DFT results

Formula	Symmetry	System	Theory	Remark	Result
Ca2BiO2(AsO4)	Cmc21	(130) surface, ending in CaO over O, from the bulk band edges	HSE06	-	CBM depth below vacuum 1.54 eV
C14H13N5O5	P-1	vacancy on the H sublattice, crystallographic site 2i, (x, y, z) = (0.32, 0.48, 0.48)	r2SCAN+rVV10 with HSE06 band edges	further charges may be stable	E(+1/0) - E_VBM 0.85 eV; E_CBM - E(+1/0) 1.72 eV